DFT results

r2SCAN+rVV10 run on Na₂Sn₂S₃ (Cm, monoclinic) finished: energy cost of exfoliation per unit area (ΔE_exf) = 30.9 meV Å⁻², E_exf = 89 meV atom⁻¹, exfoliation energy E_exf with the layer frozen at its bulk geometry = 38.4 meV Å⁻², electrostatic potential step across the monolayer = 1.30 eV, geometric thickness of one layer (without vdW radii) = 6.43 Å
r2SCAN+rVV10 run on SnTeS₄ (C2/m, monoclinic) finished: energy cost of exfoliation per unit area (ΔE_exf) = 16.9 meV Å⁻², E_exf = 68 meV atom⁻¹, ionisation energy I of the free-standing layer = 6.12 eV
r2SCAN+U+rVV10 run on Cd2MnBr6 (P-31m) finished: energy cost of exfoliation per unit area (ΔE_exf) = 12.4 meV Å⁻², E_exf = 56 meV atom⁻¹, ionisation energy I of the free-standing layer = 7.21 eV, electron affinity (EA) of a single layer = 3.53 eV
r2SCAN+rVV10 run on Tl₂SbOF₅ (I4mm, tetragonal) finished: energy cost of exfoliation per unit area (ΔE_exf) = 53.1 meV Å⁻², E_exf = 198 meV atom⁻¹, exfoliation energy E_exf with the layer frozen at its bulk geometry = 115.6 meV Å⁻², electrostatic potential step across the monolayer = 3.30 eV, geometric thickness of one layer (without vdW radii) = 3.73 Å
r2SCAN+rVV10 run on CaSn₂F₆ (P-1, triclinic) finished: energy cost of exfoliation per unit area (ΔE_exf) = 21.4 meV Å⁻², E_exf = 37 meV atom⁻¹, exfoliation energy E_exf with the layer frozen at its bulk geometry = 25.8 meV Å⁻²
r2SCAN+rVV10 run on LaI₂Br (Cmcm, orthorhombic) finished: energy cost of exfoliation per unit area (ΔE_exf) = 13.1 meV Å⁻², E_exf = 71 meV atom⁻¹, ionisation energy I of the free-standing layer = 6.55 eV, electron affinity (EA) of a single layer = 3.67 eV
r2SCAN+U+rVV10 run on MnV₂Br₆ (C2/m, monoclinic) finished: energy cost of exfoliation per unit area (ΔE_exf) = 13.2 meV Å⁻², E_exf = 55 meV atom⁻¹, ionisation energy I of the free-standing layer = 5.97 eV, electron affinity (EA) of a single layer = 3.05 eV
r2SCAN+U+rVV10 run on ScCrO₂Cl₂ (Pmm2, orthorhombic) finished: energy cost of exfoliation per unit area (ΔE_exf) = 14.0 meV Å⁻², E_exf = 30 meV atom⁻¹, electrostatic potential step across the monolayer = 0.28 eV, net magnetisation M of the isolated layer = 3 μB per formula unit